NbTaAl (Imma)
functional: HSE06
mean atomic volume: 17.5 Å³/atom

BrCs2INa2O (No. 107)
functional: MACE-MPA-0 (machine-learned potential)
mean atomic volume: 33.8 Å³/atom

AlGa2N2P (No. 156)
functional: MS-PBEl
mean atomic volume: 13.9 Å³/atom

Br6IrLiRb2 (No. 164), -2.4% biaxial strain in the (11-20) plane
functional: r2SCAN+SOC
mean atomic volume: 29.5 Å³/atom

AsIr2SbSe2 (No. 4)
functional: PET-OMAD-S (machine-learned potential)
mean atomic volume: 18.6 Å³/atom

CrCuNb2 (No. 225)
functional: PBEsol
mean atomic volume: 14.6 Å³/atom

Ta2Ru (Fmmm)
functional: HISS
mean atomic volume: 16.3 Å³/atom

CaO8Sc4Sr (No. 216), +2.25% biaxial strain in the (110) plane
functional: rigid-ion Morse (force field)
mean atomic volume: 14.3 Å³/atom

Cs2PbS3SeTh (No. 6)
functional: SevenNet-0 (machine-learned potential)
mean atomic volume: 33.9 Å³/atom

B6NbW2 (No. 166)
functional: HSE06
mean atomic volume: 8.8 Å³/atom

AlLa (No. 221)
functional: PBEsol
mean atomic volume: 26.4 Å³/atom

VWO5 (Amm2)
functional: HISS
mean atomic volume: 12.3 Å³/atom

Bi2HgSn (No. 122)
functional: r2SCAN
mean atomic volume: 38.5 Å³/atom

C4SiTi2V (No. 156), -0.5% uniaxial strain along [11-20]
functional: HSE12s
mean atomic volume: 11.7 Å³/atom

Ba3I2N4Sr (No. 1)
functional: PBEsol
mean atomic volume: 25.0 Å³/atom

ordered Sn0.25Ge0.75 (No. 160), +1% biaxial strain in the (0001) plane
functional: PBEsol
mean atomic volume: 26.1 Å³/atom

B2NP (No. 31), at 6 GPa
functional: PBEsol+D3(BJ)
mean atomic volume: 8.3 Å³/atom

MgHfNiPd (Cmm2)
functional: PBEsol
mean atomic volume: 16.1 Å³/atom

CdHgTe4Zn2 (No. 82)
functional: LDA
mean atomic volume: 30.3 Å³/atom

Mn3Te4Zn (No. 160)
functional: optPBE-vdW
remark: not the ground state
mean atomic volume: 31.8 Å³/atom

ordered Sc0.75In0.25N (No. 139), at 3 GPa
functional: PET-OMat-S (machine-learned potential)
mean atomic volume: 11.7 Å³/atom

ordered CaSe0.5Te0.5 (No. 160)
functional: rSCAN
mean atomic volume: 29.6 Å³/atom

AgAl2Cu (No. 67)
functional: PET-MAD-S 1.6 (machine-learned potential)
mean atomic volume: 14.9 Å³/atom

Nb4Rh4SbSn3 (No. 215)
functional: PBEsol
mean atomic volume: 19.2 Å³/atom